Crystal  Symmetry  Method  Result
AlGa2ZnLaP4O  P63mc  GGA-PBEsol  density 4.35 g/cm^3; E_hull (compound itself excluded from the hull) 43 meV atom⁻¹
BeAl2Se4  Pnma  r2SCAN+rVV10  density 4.59 g/cm^3; E_hull (compound itself excluded from the hull) 51 meV atom⁻¹; cohesive energy 4.11 eV/atom
ordered Ga0.75Al0.25Se  P3m1  r2SCAN meta-GGA  density 4.45 g/cm^3; E_hull (compound itself excluded from the hull) 13 meV atom⁻¹; cohesive energy 3.51 eV/atom
TcNbLiN3  P63mc  r2SCAN meta-GGA  density 6.72 g/cm^3; E_hull (compound itself excluded from the hull) 217 meV atom⁻¹; cohesive energy 5.42 eV/atom; electronic DOS g(EF) 0.40 per eV per atom
Cu2DyP2  P-3m1  r2SCAN meta-GGA  density 6.98 g/cm^3; electronic DOS g(EF) 0.441 per eV per atom
Zr2AsTe2  R-3m  r2SCAN+D4  density 6.42 g/cm^3; E_hull (compound itself excluded from the hull) -16 meV atom⁻¹; electronic DOS g(EF) 0.34 per eV per atom
CoYC  Pmmm  r2SCAN meta-GGA  density 5.79 g/cm^3; E_hull (compound itself excluded from the hull) 22 meV atom⁻¹; cohesive energy 5.83 eV/atom; electronic DOS g(EF) 0.34 per eV per atom
In2ZrS4  Imma  r2SCAN meta-GGA  density 4.40 g/cm^3; E_hull (compound itself excluded from the hull) 138 meV atom⁻¹; cohesive energy 4.22 eV/atom; electronic DOS g(EF) 0.53 per eV per atom
Cr2Co4Ga7  R-3m  r2SCAN meta-GGA  density 8.06 g/cm^3; E_hull (compound itself excluded from the hull) 12 meV atom⁻¹; cohesive energy 3.68 eV/atom; electronic DOS g(EF) 0.38 per eV per atom
ZnPt2H  I-4m2  r2SCAN meta-GGA  density 15.89 g/cm^3; E_hull (compound itself excluded from the hull) 93 meV atom⁻¹; cohesive energy 4.02 eV/atom; electronic DOS g(EF) 0.27 per eV per atom
Ga2Mg3P4  I-42m  r2SCAN meta-GGA  density 2.93 g/cm^3; E_hull (compound itself excluded from the hull) 211 meV atom⁻¹; cohesive energy 3.19 eV/atom
Dy2PS  R-3m  r2SCAN meta-GGA  density 7.37 g/cm^3; E_hull (compound itself excluded from the hull) -6 meV atom⁻¹; electronic DOS g(EF) 0.30 per eV per atom
BiHf  Cmcm  r2SCAN meta-GGA  density 13.06 g/cm^3; E_hull (compound itself excluded from the hull) -10 meV atom⁻¹; cohesive energy 4.57 eV/atom; electronic DOS g(EF) 0.49 per eV per atom
Ra2AuP  Fm-3m  r2SCAN+rVV10  density 8.73 g/cm^3; E_hull (compound itself excluded from the hull) 19 meV atom⁻¹; cohesive energy 3.61 eV/atom
CaZr(AsO4)2  I-4m2  r2SCAN meta-GGA  density 4.58 g/cm^3; E_hull (compound itself excluded from the hull) 9 meV atom⁻¹; cohesive energy 5.40 eV/atom
HgTa2C  P63/mmc  r2SCAN meta-GGA  density 15.49 g/cm^3; E_hull (compound itself excluded from the hull) 127 meV atom⁻¹; cohesive energy 6.39 eV/atom; electronic DOS g(EF) 0.31 per eV per atom